DFT results

At the PBEsol level, Au4Sn2BiSb in P2 shows a volume of 23.1 Å³/atom.